| Compound | Method | Remark | Result |
|---|---|---|---|
| tetragonal FeGa3(001) deposited on cubic Si(100) | r2SCAN+rVV10 | - | work of separation per unit area 2.49 J m-2; closest atomic contact across the interface 2.18 Å; interface dipole barrier -0.629 eV |
| cubic BP(110) deposited on rhombohedral CuInO2(01-12) | r2SCAN+rVV10 | - | work of separation per unit area 1.84 J m-2; closest atomic contact across the interface 1.49 Å; interface dipole barrier 1.01 eV |
| CrSi2-type NbGe2(10-10) deposited on cubic PbTiO3(110) | r2SCAN+rVV10 | this method failed a lab check: work of separation | work of separation per unit area 1.84 J m-2 |
| 2D heterostructure WSTe/SnS | HSE06 with r2SCAN's spin-orbit shift | - | calculated energy gap of SnS 2.13 eV; calculated energy gap of WSTe 1.65 eV |